| Formula | Space group | Method | Remark | ΔE_N (RPBE) [eV] |
|---|---|---|---|---|
| Sr<sub>19</sub>In<sub>8</sub>N<sub>7</sub> | Fm-3m | RPBE | −0.40 eV on another face | 0.08 |